DFT results

Li2ZnMo2N4 (P-3m1), temperature: 300 by r2SCAN meta-GGA => lattice thermal conductivity along the most conductive direction at room temperature (BTE, r2SCAN) 21.01 W m-1 K-1, Tr(κL)/3 of the isotopically pure material at room temperature (BTE, r2SCAN functional) 16.25 W m-1 K-1, proportion of heat-carrying phonon scattering due to four-phonon interactions in an r2SCAN BTE calculation at room temperature 10 %, mean free path above which phonons carry half of the heat at room temperature (Boltzmann transport, r²SCAN) 16.0 nm, BTE-calculated LTC along the a axis at room temperature using r2SCAN 21.01 W m-1 K-1, lattice thermal conductivity along the b axis at room temperature (BTE, r2SCAN) 21.01 W m-1 K-1
ferroelectric LiNbO3 (R3c), temperature: 300, grain: 20 by r2SCAN meta-GGA => lattice thermal conductivity along the most conductive direction at room temperature (BTE, r2SCAN) 5.53 W m-1 K-1, lattice thermal conductivity along the least conductive direction at room temperature (BTE, r2SCAN) 4.08 W m-1 K-1, κL anisotropy (max/min) at room temperature from the r²SCAN phonon BTE 1.36, Tr(κL)/3 of the isotopically pure material at room temperature (BTE, r2SCAN functional) 4.57 W m-1 K-1, r2SCAN BTE mode-averaged phonon linewidth normalized by frequency at room temperature 3.0 %, wave-like tunneling fraction of the lattice thermal conductivity at room temperature from the Boltzmann transport equation with r2SCAN 10 %
Li6MgTiN4 (P-43m), temperature: 300 by r2SCAN meta-GGA => lattice thermal conductivity along the most conductive direction at room temperature (BTE, r2SCAN) 11.82 W m-1 K-1, Tr(κL)/3 of the isotopically pure material at room temperature (BTE, r2SCAN functional) 12.03 W m-1 K-1, proportion of heat-carrying phonon scattering due to four-phonon interactions in an r2SCAN BTE calculation at room temperature 9 %, mean free path above which phonons carry half of the heat at room temperature (Boltzmann transport, r²SCAN) 28.1 nm
Cu2BeSiS4 (I-42m) by r2SCAN meta-GGA => lattice thermal conductivity along the most conductive direction at room temperature (BTE, r2SCAN) 10.48 W m-1 K-1, mean free path above which phonons carry half of the heat at room temperature (Boltzmann transport, r²SCAN) 125.9 nm, Tr(κL)/3 of the isotopically pure material at room temperature (BTE, r2SCAN functional) 10.15 W m-1 K-1, proportion of heat-carrying phonon scattering due to four-phonon interactions in an r2SCAN BTE calculation at room temperature 11 %
CdGaSbSe (R3m), temperature: 300, grain: 50 by r2SCAN+rVV10 => lattice thermal conductivity along the most conductive direction at room temperature (BTE, r2SCAN) 9.12 W m-1 K-1, lattice thermal conductivity along the least conductive direction at room temperature (BTE, r2SCAN) 7.46 W m-1 K-1, κL anisotropy (max/min) at room temperature from the r²SCAN phonon BTE 1.22, Tr(κL)/3 of the isotopically pure material at room temperature (BTE, r2SCAN functional) 8.73 W m-1 K-1, r2SCAN BTE mode-averaged phonon linewidth normalized by frequency at room temperature 1.5 %, mean free path above which phonons carry half of the heat at room temperature (Boltzmann transport, r²SCAN) 96.7 nm
iridium triantimonide (Im-3) by r2SCAN meta-GGA => lattice thermal conductivity along the most conductive direction at room temperature (BTE, r2SCAN) 17.26 W m-1 K-1, mean free path above which phonons carry half of the heat at room temperature (Boltzmann transport, r²SCAN) 240.4 nm, Tr(κL)/3 of the isotopically pure material at room temperature (BTE, r2SCAN functional) 17.44 W m-1 K-1, proportion of heat-carrying phonon scattering due to four-phonon interactions in an r2SCAN BTE calculation at room temperature 3 %
RbNa2Ag3P2 (R-3m), temperature: 300 by r2SCAN meta-GGA => lattice thermal conductivity along the most conductive direction at room temperature (BTE, r2SCAN) 0.85 W m-1 K-1, lattice thermal conductivity along the least conductive direction at room temperature (BTE, r2SCAN) 0.82 W m-1 K-1, κL anisotropy (max/min) at room temperature from the r²SCAN phonon BTE 1.03, Tr(κL)/3 of the isotopically pure material at room temperature (BTE, r2SCAN functional) 0.83 W m-1 K-1, r2SCAN BTE mode-averaged phonon linewidth normalized by frequency at room temperature 4.7 %, mean free path above which phonons carry half of the heat at room temperature (Boltzmann transport, r²SCAN) 7.0 nm
PtGeS (Pca2_1), temperature: 300 by r2SCAN meta-GGA => lattice thermal conductivity along the most conductive direction at room temperature (BTE, r2SCAN) 25.97 W m-1 K-1, Tr(κL)/3 of the isotopically pure material at room temperature (BTE, r2SCAN functional) 23.65 W m-1 K-1, proportion of heat-carrying phonon scattering due to four-phonon interactions in an r2SCAN BTE calculation at room temperature 3 %, mean free path above which phonons carry half of the heat at room temperature (Boltzmann transport, r²SCAN) 142.0 nm
Sm3TaO7 (C2221), temperature: 300 by r2SCAN meta-GGA => lattice thermal conductivity along the most conductive direction at room temperature (BTE, r2SCAN) 4.16 W m-1 K-1, Tr(κL)/3 of the isotopically pure material at room temperature (BTE, r2SCAN functional) 3.03 W m-1 K-1, proportion of heat-carrying phonon scattering due to four-phonon interactions in an r2SCAN BTE calculation at room temperature 16 %, mean free path above which phonons carry half of the heat at room temperature (Boltzmann transport, r²SCAN) 34.4 nm
Tl2HfSe3 (P21/m), temperature: 300 by r2SCAN+rVV10 => lattice thermal conductivity along the most conductive direction at room temperature (BTE, r2SCAN) 1.06 W m-1 K-1, lattice thermal conductivity along the least conductive direction at room temperature (BTE, r2SCAN) 0.45 W m-1 K-1, κL anisotropy (max/min) at room temperature from the r²SCAN phonon BTE 2.37, Tr(κL)/3 of the isotopically pure material at room temperature (BTE, r2SCAN functional) 0.69 W m-1 K-1, r2SCAN+vdW average phonon linewidth-to-frequency ratio at room temperature 3.8 %, relative coherence contribution to the lattice thermal conductivity at room temperature (dispersion-corrected r2SCAN) 16 %
cesium tellurate (P4_122), temperature: 300 by r2SCAN meta-GGA => lattice thermal conductivity along the most conductive direction at room temperature (BTE, r2SCAN) 1.04 W m-1 K-1, Tr(κL)/3 of the isotopically pure material at room temperature (BTE, r2SCAN functional) 0.59 W m-1 K-1, proportion of heat-carrying phonon scattering due to four-phonon interactions in an r2SCAN BTE calculation at room temperature 13 %, mean free path above which phonons carry half of the heat at room temperature (Boltzmann transport, r²SCAN) 2.4 nm
CuGaGeS4 (I-4), temperature: 300 by r2SCAN meta-GGA => lattice thermal conductivity along the most conductive direction at room temperature (BTE, r2SCAN) 15.68 W m-1 K-1, lattice thermal conductivity along the least conductive direction at room temperature (BTE, r2SCAN) 10.58 W m-1 K-1, κL anisotropy (max/min) at room temperature from the r²SCAN phonon BTE 1.48, Tr(κL)/3 of the isotopically pure material at room temperature (BTE, r2SCAN functional) 12.60 W m-1 K-1, r2SCAN BTE mode-averaged phonon linewidth normalized by frequency at room temperature 1.6 %, wave-like tunneling fraction of the lattice thermal conductivity at room temperature from the Boltzmann transport equation with r2SCAN 1 %